First-principles data

crystal, case, theory, remark, harmonic O–H bond-stretching wavenumber [cm^-1], O-H bond length [Å], Bader net charge on hydrogen [e]
H interstitial in low-density amorphous InGaZnO4 (5.53 g/cm³), "charge +1, as a hydroxyl whose O is bonded to Ga at 1.93 Å, In at 2.27 Å, with the next O 2.31 Å from H", r2SCAN, a learned potential made the glass; this method's wavenumbers just missed their lab check, 3586, 0.975, 0.61